First-principles data

Calculations on the hcp Ru (11-23)[1-100] symmetrical tilt grain boundary containing Si (solute concentration per unit boundary area: 1.21 nm⁻²) with r2SCAN (remark: this method missed its lab check) yield a segregation energy at the most stable site, relative to the most stable site in bulk Ru (negative = bound) of -1.02 eV.